Calculated properties

Formula	Case	Theory	Remark	Result
W(CO)6 adsorbed on bare Ni(111)	coverage 1.20 per nm², intact	vdW-DF2	at best metastable, as a reacted form is lower in r2SCAN+rVV10	shortest interfacial C-Ni bond, adsorbate C to substrate Ni 1.87 angstrom
CH2C(CH2)NC(CH2)N–NiSi(010) adsorption system (nickel/silicon surface termination, Miller indices in the b < a < c setting)	-	rev-vdW-DF2	the surface itself rearranges	nearest-neighbour C_ads–Ni_surf distance 2.07 angstrom; nearest-neighbour C_ads–Si_surf distance 1.89 angstrom; nearest-neighbour N_ads–Ni_surf distance 1.98 angstrom; nearest-neighbour N_ads–Si_surf distance 1.79 angstrom; maximum C-C bond length within the adsorbate 1.50 angstrom; maximum C-N bond length within the adsorbate 1.39 angstrom
CH adsorbed on the Al(CH3)-precovered (5.3 nm⁻²), Al/Ni-terminated NiAl(110) surface	0.94 nm² cell	rev-vdW-DF2	-	nearest-neighbour C_ads–Ni_surf distance 1.98 angstrom; nearest-neighbour C_ads–Al_surf distance 2.08 angstrom; d(C–H) in the adsorbate 1.10 angstrom